DFT results

crystal  symmetry  theory  states at the Fermi level [per eV per atom]
Sr2CrPt3As4  #115  r2SCAN meta-GGA  0.28